Calculated properties

amorphous SiO2 substrate (OH density 4.1/nm²) after the Ru(tmm)(CO)3 precursor chemisorbs on O-H* without ligand loss to give O-Ru(CO)3(tmm·H)*, reaction Ru(CO)3(tmm·H)* + H2 → Ru(CO)2(tmm·H)(H2)* + CO, surface cell area 1.45 nm² by r²SCAN+rVV10 (remark: not checked against measurements; one patch of a glass that a learned potential made; the slab has a lower form) => ΔE_rxn (separated reactants → adsorbed products) 0.92 eV, energy of the separated products relative to the separated reactants 1.09 eV, energy cost of desorbing the volatile by-product 0.17 eV
low-density amorphous structure of InGaZnO4 at 5.24 grams per cubic centimetre, O atom (bonded to 2 Ga and 2 Zn; 2.71 Å from the defect) at interstitial H (charge -1; as H on metal; nearest metals Zn at 1.6 Å, Zn at 2.6 Å, Ga at 2.7 Å, Zn at 3.1 Å and In at 3.1 Å) by DFT-r2SCAN (remark: not checked against measurements; a learned potential made the glass; usually not the lowest form at this charge; without the cell's charged background, about 0.2 eV higher per unit of positive charge; with the core hole its sign may differ) => initial-state O 1s core-level binding energy shift relative to the O average in the defect-free film 0.39 eV, defect-induced initial-state shift in the O 1s binding energy of the same atom -0.09 eV